Computed values

r2SCAN meta-GGA predicts that Zr2Co2Ga (Immm) has an unscreened intraband plasma energy of 3.85 eV, a lowest of the three principal unscreened plasma energies of 2.96 eV, a lowest plasmon energy of 15.74 eV, a plasmonic FOM (−Re ε/Im ε) at 633 nm of 0.01, a solar absorptivity of the opaque material of 42 % and a visible light transmittance of a 10 nm film of 23 %.